silicon (100)-(2×1) with a single hydrogen on each dimer atom, etch step (*Si)SiBr3 + Br(g) → *Si• + SiBr4(g) (Br• breaking the last Si-Si back bond; once the site has reacted with 2 HBr), 1.18 nm² cell / RPBE//r2SCAN+rVV10 (remark: not checked against measurements; the path was followed in a higher electronic state; without the halogen atom's spin-orbit coupling) / reaction energy (from the separated reactants to the adsorbed products, before desorption): -2.30 eV
gaseous SbH(tBu)2, name: bis(tert-butyl)hydridoantimony / G0W0@ωB97X-D3(BJ)//ωB97X-D3(BJ) / binding energy of occupied level 1 (counted from the highest, with levels of like energy grouped): 8.2 eV
gas-phase ligand exchange CrO2Cl2 + HN(CH3)2 → CrO2(N(CH3)2)Cl + HCl / ωB97X-D3(BJ) / reaction entropy at 298 K and 1 bar: -17.7 J/(mol K) / zero-point contribution to the reaction enthalpy: -12.3 kJ/mol
RuTi [Pm-3m], Mg migration by the vacancy mechanism, on Ru's site, paired with a vacancy of Ru, rich limits set by the pure elements or spontaneous vacancies, ignoring other compounds / optB86b-vdW on r2SCAN geometries (remark: the same calculation in r2SCAN missed its lab check; an upper bound; diffusion in real samples may be far faster) / activation energy of diffusion with equilibrium vacancies (Ru-rich): 6.66 eV / activation energy of diffusion with equilibrium vacancies (Ti-rich): 5.13 eV
aqueous-phase [Zn(C2H3O2)3(H2O)3]−, octahedral, singlet, ligand bound by 3 carboxyl O; ligand, in any protonation state: acetate / B3LYP-D4/C-PCM with no outer waters / O-H bond length of the most positive H: 0.970 Å / zero-point energy: 595.8 kJ/mol / coordination number of Zn: 6
O2/Ge(111):H, with each top-layer Ge bonded to a single H, coverage 0.80 per nm², intact / RPBE-D3//r2SCAN+rVV10 (remark: not checked against measurements; at best metastable, as a reacted form is lower in r2SCAN+rVV10) / adsorption energy (negative if bound): -0.07 eV
wurtzite GaN [P63mc], S on N's site next to interstitial H, net spin 1 μB at charge +1 and 0 μB at charge 0, in a metastable form at charge +1 / DFT-r2SCAN (remark: one charge is never the lowest (negative U); the pair isn't bound at some charges; such energies were too low in their lab check) / vertical emission energy if radiative (electron capture at charge +1): 0.66 eV / vertical photoionization energy (electron release from charge 0): 2.24 eV / vertical emission energy if radiative (hole capture at charge 0): 0.13 eV / vertical photoionization energy (hole release from charge +1): 1.70 eV
CH3C(CH2)NH2* on Pt(111) / RPBE//rev-vdW-DF2 (remark: the same calculation in rev-vdW-DF2 missed its lab check) / adsorption energy (negative if bound): -0.69 eV / formation energy (against CH4(g), NH3(g) and H2(g)): 2.96 eV
reaction NiCp(NO)* → Ni(cyclo[CCHCHCHCH])(NO)* + H* on Si-terminated NiSi2(111) precovered with 7.8 H per nm², 1.15 nm² cell / optB88-vdW//rev-vdW-DF2 (remark: the same calculation in rev-vdW-DF2 missed its lab check on clean surfaces' barriers; the surface itself rearranges; the layer rearranges into a higher form than its reference, and a lower one may exist) / energy of the transition state relative to the gas-phase reactant: 0.97 eV
bixbyite In2O3 [Ia-3], (F_O + Zn_In) complex, in its lowest form at each charge / DFT-HSE06 (remark: not checked against measurements) / lowest principal value of the elastic dipole (positive if it expands the crystal) (charge 0): -4.1 eV / middle principal value of the elastic dipole (positive if it expands the crystal) (charge 0): -1.4 eV / highest principal value of the elastic dipole (positive if it expands the crystal) (charge 0): -1.2 eV
unmodified iridium (111), ordered monolayer of the carboxylic acid C7H5F9O2 (R-COOH → RCOO* + ½ H2, R = 1H,1H,2H,2H-perfluorohexyl), 3.14 molecules per nm², 2 per cell / BEEF-vdW on rev-vdW-DF2 geometries (remark: this kind of calculation missed its lab check; such changes were mostly too negative) / change in work function on coating: 0.21 eV
reaction Hf(CH3O)(MeCp)2N* → Hf(MeCp)2N* + CH3O* on Hf/N-terminated HfN(100) / rev-vdW-DF2 / Hf-O distance in the transition state (breaking bond): 3.37 Å / magnitude of the transition state's imaginary frequency (rigid slab): 81 cm-1 / net Bader charge on the adsorbate in the transition state: -1.47 e / zero-point correction to the forward barrier: -0.04 eV
Sc(acac)3 adsorbed on Al/Sc-terminated Al3Sc(111) precovered with 10.3 Sc per nm², 2.03 nm² cell, acac: acetylacetonate / r2SCAN+rVV10//rev-vdW-DF2 (remark: the same calculation in rev-vdW-DF2 missed its lab check on clean surfaces; the surface itself rearranges; may include the slab's own magnetism; it may split as it lands) / adsorption energy (negative if bound): -12.17 eV
low-cristobalite SiO2(101) (single-silanol coverage: 4.9 nm⁻²), band of the O-H stretch of OH bonded to Si (one mode per cell) at the reacting site before the step O-Hf(C5H5)(OH)2* + H2O → O-Hf(OH)3* + CpH (earlier: HfCp(NMe2)3 binds at O-H and loses NMe2 as HNMe2, then H2O replaces the grafted group's NMe2 with OH, releasing HNMe2 (twice)), 1.6 nm² cell / DFT-PBEsol (remark: such values missed their lab check in r2SCAN+rVV10) / harmonic wavenumber: 3619 cm-1
Zn0.67Mg0.33O (wurtzite), In content 4.17% of cation sites, compensating cation vacancies 2.08% of cation sites, stress-free, one quasi-random Zn29Mg16In2O48 cell / r2SCAN+rVV10 / mean Bader charge of Zn: 1.28 e / mean Bader charge of Mg: 1.74 e / mean Bader charge of In: 1.85 e / mean Bader charge of O: -1.43 e
distorted form of the adsorbate-free c-TaN(100) surface, C atom (bonded to 3 H and N; one of 4 alike) of intact adsorbed W(NtBu)2(NMe2)2, coverage 0.65 per nm² / r2SCAN ΔSCF on r2SCAN+rVV10 geometries (remark: not checked against measurements; the thin slab distorts; the surface is metastable, as it has a lower form; the slab is probably too thin, so it may be 0.4 eV off; at best metastable, as a reacted form is lower; a bond of the surface opens) / core-level C 1s binding-energy shift (relative to C bonded to 3 H and N in gaseous W(NtBu)2(NMe2)2, after adding the adsorbate-free surface's work function): -1.54 eV / initial-state part of the C 1s shift (relative to C bonded to 3 H and N in gaseous W(NtBu)2(NMe2)2, after adding the adsorbate-free surface's work function): 0.43 eV / final-state (screening) part of the C 1s shift (relative to C bonded to 3 H and N in gaseous W(NtBu)2(NMe2)2, after adding the adsorbate-free surface's work function): -1.97 eV